| Compound | Space group | System | Theory | Remark | Length of the most stretched Ru–Al bond at 12.5% tensile strain [angstrom] |
|---|---|---|---|---|---|
| RuAl | Pm-3m, No. 221 | in tension along [211], other stresses relaxed | DFT-r2SCAN | run without spin, though a magnetic state lies lower at the highest stress | 2.858 |